Ir<sub>2</sub>PtGe<sub>4</sub> (C2/m)
functional: PET-OMat-S (machine-learned potential)
lowest optical phonon at the zone centre (negative if imaginary): 80.82 cm⁻¹

NbFeS<sub>5</sub> (P2<sub>1</sub>/m)
functional: r²SCAN+rVV10
remark: doubtful
lowest optical phonon at the zone centre (negative if imaginary): -545.9 cm⁻¹

Ba<sub>2</sub>Y<sub>2</sub>Ge<sub>2</sub>O (I4/mmm)
functional: SevenNet-0 (machine-learned potential)
lowest optical phonon at the zone centre (negative if imaginary): -64.32 cm⁻¹

Mg<sub>2</sub>Pd<sub>2</sub>Ga<sub>3</sub> (C2/m)
functional: GGA-PBEsol
lowest optical phonon at the zone centre (negative if imaginary): 80.69 cm⁻¹